compound & symmetry & theory & remark & result & observed \\
\hline
Zn0.1875Cd0.8125Se/Zn0.375Cd0.25Mg0.375S0.0625Se0.875Te0.0625 on InP(001) & - & HSE06 with spin–orbit coupling & - & conduction band lineup (second layer measured from the first layer) 0.614 eV; valence band lineup (first layer measured from the second layer) 0.189 eV; calculated E$_g$(first layer) 1.46 eV; calculated E$_g$(second layer) 2.26 eV & - \\
P4/nmm CaHCl(001) on R-3m Bi2Te2Se(0001) & - & r2SCAN+rVV10 & - & work of separation W$_{sep}$ 0.219 J/m2; shortest film–substrate distance 3.68 Å; interface dipole (ID) 0.135 eV & - \\
Ca$_3$BiN (110)/Ge (110) interface & - & r2SCAN+rVV10 & - & work of separation W$_{sep}$ 1.40 J/m2; shortest film–substrate distance 1.91 Å; interface dipole (ID) -2.86 eV & - \\
Tl–In$_2$AsP (110) interface & - & DFT (r2SCAN) & - & energy per unit interface area 0.504 J/m2 & - \\
Rb$_3$AuO (110)/Rb$_2$O (110) interface & - & r2SCAN+rVV10 & - & work of separation W$_{sep}$ 0.452 J/m2; shortest film–substrate distance 2.54 Å; interface dipole (ID) -1.15 eV & - \\
Pm-3m LuMg(110) on P63/mmc SrIn2P2(0001), fit 2 & - & r2SCAN+rVV10 with HSE06 band edges & this method failed a lab check: a barrier's change between two metals on one substrate & Schottky barrier height for electrons 0.765 eV; Schottky barrier height for holes 0.238 eV & - \\
F-43m ScPtSb(110) on I-42d CuGaSe2(110) & - & r2SCAN+rVV10 with HSE06 band edges & - & valence band lineup (film measured from the substrate) 0.801 eV; conduction band lineup (film measured from the substrate) 0.215 eV & - \\
ScAu2In & Fm-3m & DFT (r2SCAN) & - & density 12.02 g cm⁻³; energy above the convex hull of competing phases 17 meV/atom; atomization energy per atom 4.00 eV atom⁻¹; N(E$_F$) 0.43 per eV per atom & - \\
Re (10$\bar{1}$1)/Ca$_3$BN$_3$ (110) interface & - & r2SCAN+rVV10 & this method failed a lab check: work of separation & work of separation W$_{sep}$ 2.39 J/m2 & - \\
CaGeN$_2$ (100) on top of trigonal SiO$_2$ (10$\bar{1}$0) & - & r2SCAN+rVV10 with HSE06 band edges & - & valence band lineup (film measured from the substrate) 2.40 eV; conduction band lineup (film measured from the substrate) -1.46 eV & - \\
2D heterostructure In2Se3-oct/GaS & - & r2SCAN+rVV10 with HSE06 band edges & - & conduction band lineup (top layer measured from the bottom layer) -1.83 eV & - \\
PtSe$_2$ (0001)/TiAl (001) interface, lattice match 3 & - & r2SCAN+rVV10 & - & work of separation W$_{sep}$ 3.05 J/m2; shortest film–substrate distance 2.44 Å; work function of the film minus that of the substrate 0.222 eV & - \\
fcc thorium & - & DFT (r2SCAN) & - & incompressibility 56 GPa & bulk modulus = 57.7 GPa (cubic, single crystal, 293 K, from single-crystal elastic constants) \\
junction between GaAs and Al$_{0.125}$Ga$_{0.875}$As$_{0.9375}$P$_{0.0625}$, pseudomorphic on GaAs(001) & - & HSE06 with spin–orbit coupling & - & conduction band lineup (second layer measured from the first layer) 0.0953 eV; valence band lineup (first layer measured from the second layer) 0.0916 eV; calculated E$_g$(first layer) 1.30 eV; calculated E$_g$(second layer) 1.49 eV & - \\
Li (100)/ZrB$_2$ (10$\bar{1}$1) interface, lattice match 3 & - & r2SCAN+rVV10 & - & work of separation W$_{sep}$ 2.14 J/m2; shortest film–substrate distance 2.15 Å; work function of the film minus that of the substrate -1.10 eV & - \\
FeCo2Ge3 & Cmmm & DFT (r2SCAN) & - & magnetic moment 0.00 Bohr magnetons per atom & - \\